crystal & case & functional & remark & result \\
\hline
In-Ga-Zn oxide (amorphous, 3:2:1 metal atomic ratio) & O atom (bonded to 3 In and 1 Zn; 3.62 Å from the defect) at an O vacancy (charge +2; the missing O was bonded to 1 In, 1 Ga and 1 Zn; nearest metals In at 2.2 Å, Ga at 2.5 Å, Zn at 2.7 Å, Zn at 2.7 Å and In at 3.5 Å) & HSE06 on r²SCAN geometries & such values missed their lab check; a learned potential made the glass & quadrupole coupling C_Q of ¹⁷O 4.00 MHz \\
In-Ga-Zn oxide (amorphous, 5:1:3 metal atomic ratio) & O atom (bonded to 2 In and 2 Zn; 2.55 Å from the defect) (the lower in coupling of 2 such) at an O vacancy with one H 3.0 Å away (charge -1; as H on metal; the missing O was bonded to 1 Ga and 2 Zn; the metals nearest to the vacant site are Ga at 1.6 Å, Zn at 1.7 Å, Zn at 2.0 Å, Zn at 3.0 Å and Zn at 3.2 Å) & HSE06 on r²SCAN geometries & such values missed their lab check; a learned potential made the glass; it may ionize in a larger cell; metals trap two of the electrons, and in HSE06 such forms are almost never as stable as charge +1 & quadrupole coupling C_Q of ¹⁷O 1.50 MHz \\
amorphous Ga-Zn oxide (Ga:Zn = 2:1) & O atom (neighbours Ga at 1.92 Å (which has 4 O), Zn at 1.95 Å (3 O), Zn at 2.00 Å (4 O), Ga at 2.12 Å (5 O); 2.38 Å from the defect) at an O vacancy holding two H (charge 0; as two H on metals; the missing O was bonded to 2 Ga and 1 Zn; nearest metals Ga at 2.0 Å, Zn at 2.0 Å, Ga at 2.3 Å, Ga at 3.2 Å and Ga at 3.2 Å) & DFT (r2SCAN) & such values missed their lab check; a learned potential made the glass; the sign means little, as η is near 1 & quadrupole coupling C_Q of ¹⁷O 2.42 MHz; field-gradient asymmetry η 0.96 \\
InGaZnO$_{4}$ in the amorphous phase & O atom (bonded to 1 Ga and 3 Zn; 3.20 Å from the defect) at an O vacancy with one H 3.5 Å away (charge -1; as H on metal; the missing O was bonded to 3 In and 1 Zn; the metals nearest to the vacant site are Zn at 1.5 Å, Zn at 1.7 Å, Zn at 1.8 Å, Zn at 2.4 Å and Zn at 3.2 Å) & LAK on r²SCAN geometries & such values missed their lab check; a learned potential made the glass; metals trap two of the electrons, and in HSE06 such forms are almost never as stable as charge +1; includes a lasting rearrangement of the glass & quadrupole coupling C_Q of ¹⁷O 1.51 MHz \\
In-Ga-Zn oxide (amorphous, 5:1:6 metal atomic ratio) & O atom (bonded to 2 In and 1 Ga; 3.75 Å from the defect) at an O vacancy with one H 3.3 Å away (charge -1; as H on metal; the missing O was bonded to 2 In and 2 Zn; the metals nearest to the vacant site are In at 1.6 Å, Zn at 1.8 Å, Zn at 2.0 Å, Zn at 2.3 Å and Zn at 3.6 Å) & DFT (r2SCAN) & such values missed their lab check; a learned potential made the glass; it may ionize in a larger cell; metals trap two of the electrons, and in HSE06 such forms are almost never as stable as charge +1 & quadrupole coupling C_Q of ¹⁷O -5.59 MHz; field-gradient asymmetry η 0.64 \\
In-Ga-Zn oxide (amorphous, 2:1:3 metal atomic ratio) & O atom (bonded to 2 In, 1 Ga and 1 Zn; 3.99 Å from the defect) at interstitial H (charge -1; as a hydroxyl; nearest metals Zn at 2.2 Å, In at 2.4 Å, In at 2.6 Å, Zn at 2.7 Å and Zn at 2.8 Å) & DFT (r2SCAN) & such values missed their lab check; a learned potential made the glass; it may ionize in a larger cell; metals trap two of the electrons, and in HSE06 such forms are almost never as stable as charge +1 & quadrupole coupling C_Q of ¹⁷O 2.47 MHz; field-gradient asymmetry η 0.68 \\
amorphous oxide of Ga and Zn in the atomic ratio 1:1 & O atom (bonded to 2 Ga and 1 Zn; 3.28 Å from the defect) at an O vacancy holding one H (charge -1; as H on metal; the missing O was bonded to 2 Ga and 2 Zn; nearest metals Ga at 1.7 Å, Zn at 2.1 Å, Ga at 2.3 Å, Zn at 2.4 Å and Zn at 2.8 Å) & LAK on r²SCAN geometries & such values missed their lab check; a learned potential made the glass; it may ionize in a larger cell; metals trap two of the electrons & quadrupole coupling C_Q of ¹⁷O 4.30 MHz \\
amorphous oxide of Ga and Zn in the atomic ratio 1:2 & O atom (bonded to 1 Ga and 2 Zn; 3.93 Å from the defect) at interstitial H (charge -1; as H on metal; nearest metals Ga at 1.5 Å, Ga at 2.6 Å, Zn at 2.9 Å, Zn at 3.0 Å and Ga at 3.1 Å) & LAK on r²SCAN geometries & such values missed their lab check; a learned potential made the glass; usually not the lowest form at this charge; includes a lasting rearrangement of the glass & quadrupole coupling C_Q of ¹⁷O 5.00 MHz \\